Calculated properties

DD-RSH-CAM gives silicon incorporated on the indium sublattice in cubic ordered In0.25Al0.75As (space group P-43m) (ordered phase of the alloy) a nearest-neighbour distance d_NN of Si (neighbour: As), charge -1 of 2.41 Å and an off-center displacement of Si (charge state -1) of 1.36 Å.